First-principles data

(112̄0)-oriented CaAg₂S₂ surface (P3̄m1, no. 164), 4.1 Å film | HSE06 | mean distance to the nearest neighbour: 2.552 Å | distance between the film's outermost nuclei: 2.202 Å | shortest distance between two atoms: 2.511 Å
(101̄0)-oriented vanadium surface (Im3̄m, no. 229), 11.1 Å film | r2SCAN | mean distance to the nearest neighbour: 2.417 Å | distance between the film's outermost nuclei: 9.253 Å
Mg₂Ga₂S₂Se₃ (P3̄m1, no. 164), two-dimensional (2D) nanosheet, 2 layers | r2SCAN+D3(BJ) | mean distance to the nearest neighbour: 2.387 Å | height between the outermost atoms: 28.02 Å | mean spacing of the layers: 15.67 Å
In2Ga6Se7S (Cm), sheet, 1 layer | HSE06+D3 | mean distance to the nearest neighbour: 2.462 Å | height between the outermost atoms: 5.311 Å | lattice constant a: 3.798 Å | lattice constant b: 13.21 Å